First-principles data

According to r²SCAN+rVV10 shifted to the HSE06 gap, C16H12N3O4Re in P-1 has a refractive index at 589 nm for light polarized at 52° to b of 1.87, a refractive index (589 nm, 27° from c) of 1.94 and a 589 nm refractive index along an indicatrix axis inclined at 29° to a of 1.98.
According to DFT (r2SCAN), Sn2Nb2O7 in Fd-3m has a me* of 1.10 m0.